DFT results

silver tantalum selenide (Ag3TaSe4) [P-43m, #215] was studied in PBEsol, where its density equals 5.982 g/cm^3, its average nearest-neighbor distance ⟨dNN⟩ equals 2.516 Å, its a equals 6.107 Å and its average distance from Ag to its 4 nearest neighbors equals 2.592 Å.

Within PBE, ordered Zn0.25Cd0.75O [P-43m, #215] is found to have a density of 6.138 g/cm^3, an average nearest-neighbor distance ⟨dNN⟩ of 2.096 Å, an a of 5.016 Å, an average distance from Zn to its 4 nearest neighbors of 2.016 Å and an average distance from Cd to its 4 nearest neighbors of 2.229 Å.